Computed values

scalar-relativistic r2SCAN predicts that an isolated pair of neutral Fe and Cu atoms (lowest electronic state found, spin-unrestricted) has an expectation value of S² (0.25 Å apart) of 0.83, an expectation value of S² (0.3 Å apart) of 0.79, an expectation value of S² (0.35 Å apart) of 0.76, an expectation value of S² (0.4 Å apart) of 3.76, an expectation value of S² (0.45 Å apart) of 0.75 and an expectation value of S² (0.5 Å apart) of 1.15.

HSE06 predicts that the (N_O–Hᵢ) defect complex in monoclinic HfO₂ (3-coordinate O site, mean O–Hf bond length 2.08 Å, spin-only moments 1 μB (charge +3) and 0 μB (charge +2), charge +3 in a higher-lying local minimum) (remark: it has rearranged away from the named sites; one charge is never the lowest (negative U); the pair isn't bound at some charges; such values missed their lab check) has an effective phonon energy (charge +3, along the +3/+2 configuration coordinate) of 36 meV, a relaxation energy (charge +2, from the geometry of charge +3) of 1.46 eV, a Huang Rhys factor (charge +2, from the geometry of charge +3) of 35, an effective phonon energy (charge +2, along the +3/+2 configuration coordinate) of 37 meV and an emission width at 0 K (electron capture at charge +3) of 0.62 eV.